| compound | symmetry | case | functional | result |
|---|---|---|---|---|
| C₂La₂Mg | I4/mmm, no. 139 | - | r2SCAN meta-GGA | mean atomic volume 21.6 Å3/atom |
| NiTa₇ | I4/mmm, no. 139 | under an applied pressure of 3 GPa | DFT-LDA | D(E) averaged from about 0.2 eV below to about 0.2 eV above EF 0.736 states/eV per atom |